DFT results

With DFT-HSE06, we obtain for Na2ZnInF8 (sodium zinc indium fluoride) [#10] a largest absolute integrated magnetization in any Zn atomic sphere of 0.31 μB and a largest absolute integrated magnetization in any F atomic sphere of 0.22 μB.
Calculations on MnAg2TeO6 [#146] with r2SCAN+U yield a hole effective mass m_h* in the (001) plane of 4.2 mₑ and a hole effective mass along c of 2.5 mₑ.
Calculations on ZrMnSi (zirconium manganese silicide) [#189] with DFT-r2SCAN yield an average manganese spin moment with its induced spin polarisation included of 2.67 μB.
Calculations on ZrNiPt2 [I4/mmm] with DFT-r2SCAN yield a Ni quadrupolar coupling magnitude of 24.4 MHz and a highest NQR transition frequency for Ni of 12.2 MHz.
Calculations on Er2Zn(SO4)2(TeO3)2 [P-1] with DFT-r2SCAN (remark: 4f levels left out) yield a theoretical derivative of the smallest direct gap with respect to ln V of -0.54 eV and an inverse volume compressibility of 51.0 GPa.
Calculations on Pt2Cu2Ge (platinum copper germanide) [#166] with DFT-r2SCAN yield a L* value of 78, an a* coordinate in CIELAB color space of 2, a b* of 13 and a CIELAB chroma C* of 13.
Calculations on K3Ga3As4 [Pnna] with r2SCAN+rVV10 yield a hole eff. mass (a direction) of 0.45 mₑ, a hole effective mass along c of 0.79 mₑ and an effective mass of holes in the b direction of 5.5 mₑ.
With r2SCAN shifted to the HSE06 gap, we obtain for Rb6Pd2O5 (rubidium palladium oxide) [#8] a refractive index at 589 nm for light polarized at 42° to a of 3.03, a refractive index at 589 nm at 42° to the c axis of 1.80 and a RI at 589 nm (along b) of 2.11.
Calculations on Cs2NaHoI6 (cesium sodium holmium iodide) [#87] with r2SCAN+rVV10 shifted to the HSE06 gap (remark: 4f levels left out) yield a direct absorption edge (α = 1 μm⁻¹) of 4.55 eV, a theoretical absorption onset energy minus bandgap of 0.10 eV, a direct absorption edge (α = 10 μm⁻¹) of 4.69 eV, a coefficient of direct absorption for 589 nm light of 0.00 per μm and a η_max of an ideal 0.5 μm thick solar cell (direct transitions only) of 0.0 %.
With r2SCAN+SOC, we obtain for KNaMg2Cl6 (potassium sodium magnesium chloride) [#15] a valence-band spin splitting Δ_v of 0.00 meV, a spin-splitting coefficient α_VB of 0.00 eV Å, a spin splitting of the conduction band of 0.00 meV and a linear spin-splitting coefficient of the conduction band of 0.00 eV Å.
Calculations on Li3BiZn2O6 (lithium bismuth zinc oxide) [#12] with DFT-r2SCAN yield a m_e* at 15° from the (100) plane normal of 0.48 mₑ, a m_e* along b of 0.49 mₑ and an electron m* at 15° relative to the c axis of 0.58 mₑ.
With DFT-r2SCAN, we obtain for Ba3Bi2ZnO9 (barium bismuth zinc oxide) [#164] a 11 component of the elastic stiffness tensor in Voigt notation of 211 GPa, a 12 component of the elastic stiffness tensor in Voigt notation of 79.7 GPa, a 13 component of the elastic stiffness tensor in Voigt notation of 69.8 GPa, a 33 component of the elastic stiffness tensor in Voigt notation of 223 GPa, a 44 component of the elastic stiffness tensor in Voigt notation of 55.8 GPa and a 14 component of the elastic stiffness tensor in Voigt notation of 12.3 GPa.
With DFT-r2SCAN, we obtain for Li2MnSiS4 [Pna21] a largest sphere-integrated spin magnetic moment of 4.20 μB and an energy of the lowest competing magnetic order relative to the lowest altermagnetic order of -1.3 meV per magnetic atom.
With DFT-r2SCAN, we obtain for indium gallium zinc oxide (ZnInGaO4) [#63] an incompressibility of 169 GPa.
With DFT-r2SCAN, we obtain for CaLa2CoSn intermetallic [#123] a NN La–Co separation of 2.58 Å, a NN Ca–Co separation of 2.71 Å and a NN Ca–Sn separation of 3.64 Å.
Calculations on ZrTiBi [I4/mmm] with DFT-r2SCAN yield a DOS(E_F) (with SOC) of 0.43 per eV per atom.